DFT results

| Compound | Symmetry | Functional | Result |
|---|---|---|---|
| cubic Bi₄Ag₃La₃ | I-43d | r2SCAN+rVV10 | EFG V_zz (La) 2.81 ×10²¹ V/m²; (V_xx − V_yy)/V_zz at the La site 0.00; magnitude of C_Q(La) 14.0 MHz; maximum lanthanum nuclear quadrupole resonance (NQR) frequency 3.00 MHz; EFG V_zz (Ag) -2.49 ×10²¹ V/m²; (V_xx − V_yy)/V_zz at the Ag site 0.00 |
| GdYZn2As2O2 | P4mm | r²SCAN | EFG V_zz (Gd) 14.9 ×10²¹ V/m²; (V_xx − V_yy)/V_zz at the Gd site 0.00; magnitude of C_Q(Gd) 457 MHz; maximum gadolinium nuclear quadrupole resonance (NQR) frequency 228 MHz; EFG V_zz (Y) 9.05 ×10²¹ V/m²; (V_xx − V_yy)/V_zz at the Y site 0.00 |
| monoclinic U₂BaS₅ | P2₁/c | r²SCAN | EFG V_zz (Ba) 6.42 ×10²¹ V/m²; (V_xx − V_yy)/V_zz at the Ba site 0.03; magnitude of C_Q(Ba) 36.6 MHz; maximum barium nuclear quadrupole resonance (NQR) frequency 18.3 MHz |
| orthorhombic NiP₃O₉ | Pccn | r2SCAN+U | EFG V_zz (Ni) -6.46 ×10²¹ V/m²; (V_xx − V_yy)/V_zz at the Ni site 0.41; magnitude of C_Q(Ni) 25.3 MHz; maximum nickel nuclear quadrupole resonance (NQR) frequency 13.0 MHz |
| monoclinic Nb₄TiZr | P2/m | r²SCAN | EFG V_zz (Zr) 7.30 ×10²¹ V/m²; (V_xx − V_yy)/V_zz at the Zr site 0.64; magnitude of C_Q(Zr) 31.1 MHz; maximum zirconium nuclear quadrupole resonance (NQR) frequency 8.73 MHz; EFG V_zz (Ti) -1.78 ×10²¹ V/m²; (V_xx − V_yy)/V_zz at the Ti site 0.72 |
| orthorhombic Nb₂SrS₄ | Pbcm | r²SCAN | EFG V_zz (Sr) -8.00 ×10²¹ V/m²; (V_xx − V_yy)/V_zz at the Sr site 0.45; magnitude of C_Q(Sr) 59.0 MHz; maximum strontium nuclear quadrupole resonance (NQR) frequency 9.67 MHz |
| UZr4N5 | I4/m | r²SCAN | EFG V_zz (Zr) 1.14 ×10²¹ V/m²; (V_xx − V_yy)/V_zz at the Zr site 0.91; magnitude of C_Q(Zr) 4.86 MHz; maximum zirconium nuclear quadrupole resonance (NQR) frequency 1.30 MHz |
| AgGaCr2O8 | P-3 | r²SCAN | EFG V_zz (Cr) -0.143 ×10²¹ V/m²; (V_xx − V_yy)/V_zz at the Cr site 0.00; magnitude of C_Q(Cr) 0.518 MHz; maximum chromium nuclear quadrupole resonance (NQR) frequency 0.259 MHz |
| La6Rh2IrTe3 | C2/m | r2SCAN+rVV10 | EFG V_zz (Rh) -3.66 ×10²¹ V/m²; (V_xx − V_yy)/V_zz at the Rh site 0.02 |
| monoclinic C₄H₅CdN₂O₄P | P2₁/c | r2SCAN+rVV10 | EFG V_zz (Cd) 4.47 ×10²¹ V/m²; (V_xx − V_yy)/V_zz at the Cd site 0.81; EFG V_zz (P) 1.74 ×10²¹ V/m²; (V_xx − V_yy)/V_zz at the P site 0.45 |
| CsCeCdS3 | Cmcm | r2SCAN+rVV10 | EFG V_zz (Cs) 4.24 ×10²¹ V/m²; (V_xx − V_yy)/V_zz at the Cs site 0.28; magnitude of C_Q(Cs) 0.352 MHz; maximum cesium nuclear quadrupole resonance (NQR) frequency 0.075 MHz; EFG V_zz (Cd) -9.03 ×10²¹ V/m²; (V_xx − V_yy)/V_zz at the Cd site 0.16 |
| NbFe4Pd | F-43m | r²SCAN | EFG V_zz (Nb) 0.00 ×10²¹ V/m²; EFG V_zz (Fe) -6.00 ×10²¹ V/m²; (V_xx − V_yy)/V_zz at the Fe site 0.00; EFG V_zz (Pd) 0.00 ×10²¹ V/m² |
| Ba2LaF6 | Immm | r²SCAN | EFG V_zz (Ba) 4.34 ×10²¹ V/m²; (V_xx − V_yy)/V_zz at the Ba site 0.65; magnitude of C_Q(Ba) 24.8 MHz; maximum barium nuclear quadrupole resonance (NQR) frequency 13.2 MHz; EFG V_zz (La) -2.75 ×10²¹ V/m²; (V_xx − V_yy)/V_zz at the La site 0.29 |
| PuWN3 | R3c | r²SCAN | EFG V_zz (W) 16.4 ×10²¹ V/m²; (V_xx − V_yy)/V_zz at the W site 0.27; EFG V_zz (N) -2.69 ×10²¹ V/m²; (V_xx − V_yy)/V_zz at the N site 0.15; magnitude of C_Q(N) 1.33 MHz; maximum nitrogen nuclear quadrupole resonance (NQR) frequency 1.05 MHz |
| monoclinic Ga₂Pd₄LaCa₂ | C2/m | r²SCAN | EFG V_zz (Ca) -2.04 ×10²¹ V/m²; (V_xx − V_yy)/V_zz at the Ca site 0.65; magnitude of C_Q(Ca) 2.01 MHz; maximum calcium nuclear quadrupole resonance (NQR) frequency 0.412 MHz; EFG V_zz (La) -13.2 ×10²¹ V/m²; (V_xx − V_yy)/V_zz at the La site 0.35 |
| orthorhombic MnYSi₂ | Pnma | r²SCAN | EFG V_zz (Y) -1.93 ×10²¹ V/m²; (V_xx − V_yy)/V_zz at the Y site 0.23; EFG V_zz (Mn) 2.06 ×10²¹ V/m²; (V_xx − V_yy)/V_zz at the Mn site 0.81; magnitude of C_Q(Mn) 16.4 MHz; maximum manganese nuclear quadrupole resonance (NQR) frequency 4.49 MHz |
| Y3Ni2Ga7 | Cmmm | r²SCAN | EFG V_zz (Ni) -1.65 ×10²¹ V/m²; (V_xx − V_yy)/V_zz at the Ni site 0.00; magnitude of C_Q(Ni) 6.46 MHz; maximum nickel nuclear quadrupole resonance (NQR) frequency 3.23 MHz |
| LaIn(PO4)2 | P-3 | r²SCAN | EFG V_zz (La) -12.3 ×10²¹ V/m²; (V_xx − V_yy)/V_zz at the La site 0.00; magnitude of C_Q(La) 61.5 MHz; maximum lanthanum nuclear quadrupole resonance (NQR) frequency 13.2 MHz; EFG V_zz (In) -7.84 ×10²¹ V/m²; (V_xx − V_yy)/V_zz at the In site 0.00 |
| orthorhombic InAu₆Zr | Pmm2 | r²SCAN | EFG V_zz (Zr) 1.42 ×10²¹ V/m²; (V_xx − V_yy)/V_zz at the Zr site 0.88; magnitude of C_Q(Zr) 6.06 MHz; maximum zirconium nuclear quadrupole resonance (NQR) frequency 1.63 MHz; EFG V_zz (In) -0.55 ×10²¹ V/m²; (V_xx − V_yy)/V_zz at the In site 0.35 |
| monoclinic NbNaF₅ | C2/c | r²SCAN | EFG V_zz (Na) -0.61 ×10²¹ V/m²; (V_xx − V_yy)/V_zz at the Na site 0.86; magnitude of C_Q(Na) 1.53 MHz; maximum sodium nuclear quadrupole resonance (NQR) frequency 0.855 MHz; EFG V_zz (Nb) -11.2 ×10²¹ V/m²; (V_xx − V_yy)/V_zz at the Nb site 0.42 |
| triclinic C₁₄H₂₀CuN₁₀O₈ | P-1 | r2SCAN+rVV10 | EFG V_zz (Cu) -13.3 ×10²¹ V/m²; (V_xx − V_yy)/V_zz at the Cu site 0.01; magnitude of C_Q(Cu) 70.8 MHz; maximum copper nuclear quadrupole resonance (NQR) frequency 35.4 MHz |
| Cu2MnGaTe4 | I-42m | r2SCAN+rVV10 | EFG V_zz (Cu) -0.20 ×10²¹ V/m²; (V_xx − V_yy)/V_zz at the Cu site 0.00; magnitude of C_Q(Cu) 1.05 MHz; maximum copper nuclear quadrupole resonance (NQR) frequency 0.523 MHz; EFG V_zz (Mn) 0.72 ×10²¹ V/m²; (V_xx − V_yy)/V_zz at the Mn site 0.00 |
| tetragonal Zn₄RhSc₅ | P4/mmm | r²SCAN | EFG V_zz (Rh) -2.26 ×10²¹ V/m²; (V_xx − V_yy)/V_zz at the Rh site 0.00 |
| tetragonal manganese selenogallate (MnGa₂Se₄) | P-42m | r2SCAN+rVV10 | EFG V_zz (Mn) -1.79 ×10²¹ V/m²; (V_xx − V_yy)/V_zz at the Mn site 0.00; magnitude of C_Q(Mn) 14.3 MHz; maximum manganese nuclear quadrupole resonance (NQR) frequency 4.28 MHz; EFG V_zz (Ga) -0.66 ×10²¹ V/m²; (V_xx − V_yy)/V_zz at the Ga site 0.58 |
| trigonal RhSi₂O₁₃P₃ | P321 | r²SCAN | EFG V_zz (Rh) 0.187 ×10²¹ V/m²; (V_xx − V_yy)/V_zz at the Rh site 0.00 |
| orthorhombic Zn₄Sr₂Ba | Immm | r²SCAN | EFG V_zz (Ba) -6.18 ×10²¹ V/m²; (V_xx − V_yy)/V_zz at the Ba site 0.31; magnitude of C_Q(Ba) 35.2 MHz; maximum barium nuclear quadrupole resonance (NQR) frequency 17.9 MHz; EFG V_zz (Sr) -1.62 ×10²¹ V/m²; (V_xx − V_yy)/V_zz at the Sr site 0.07 |
| hexagonal Pd₆ScSi₄ | P-6m2 | r²SCAN | EFG V_zz (Sc) -2.52 ×10²¹ V/m²; (V_xx − V_yy)/V_zz at the Sc site 0.00; magnitude of C_Q(Sc) 13.4 MHz; maximum scandium nuclear quadrupole resonance (NQR) frequency 2.88 MHz |
| tetragonal Ni₂Li₃H₇ | I4/mmm | r²SCAN | EFG V_zz (Ni) -0.99 ×10²¹ V/m²; (V_xx − V_yy)/V_zz at the Ni site 0.03; magnitude of C_Q(Ni) 3.87 MHz; maximum nickel nuclear quadrupole resonance (NQR) frequency 1.93 MHz |
| monoclinic Sc₆AsS₅ | C2/m | r²SCAN | EFG V_zz (As) 0.27 ×10²¹ V/m²; (V_xx − V_yy)/V_zz at the As site 0.25; magnitude of C_Q(As) 2.01 MHz; maximum arsenic nuclear quadrupole resonance (NQR) frequency 1.01 MHz |
| monoclinic Sr₆P₂NCl₃ | C2/m | r2SCAN+rVV10 | EFG V_zz (P) 1.76 ×10²¹ V/m²; (V_xx − V_yy)/V_zz at the P site 0.00; EFG V_zz (N) 1.18 ×10²¹ V/m²; (V_xx − V_yy)/V_zz at the N site 0.17; magnitude of C_Q(N) 0.583 MHz; maximum nitrogen nuclear quadrupole resonance (NQR) frequency 0.462 MHz |
| trigonal RuTiScO₆ | P-31c | r²SCAN | EFG V_zz (O) 5.72 ×10²¹ V/m²; (V_xx − V_yy)/V_zz at the O site 0.43; magnitude of C_Q(O) 3.54 MHz; maximum oxygen nuclear quadrupole resonance (NQR) frequency 1.03 MHz |
| monoclinic Ni₈Fe₂Nb | C2/m | r²SCAN | EFG V_zz (Nb) -1.42 ×10²¹ V/m²; (V_xx − V_yy)/V_zz at the Nb site 0.82; magnitude of C_Q(Nb) 11.0 MHz; maximum niobium nuclear quadrupole resonance (NQR) frequency 1.73 MHz; EFG V_zz (Fe) -0.53 ×10²¹ V/m²; (V_xx − V_yy)/V_zz at the Fe site 0.15 |